Simulation summary

At the GGA-PBE level, TiMoCo<sub>2</sub>Si<sub>2</sub> (P2<sub>1</sub>/m) shows a mean Mo-site bond distance (CN = 15) of 2.816 Å.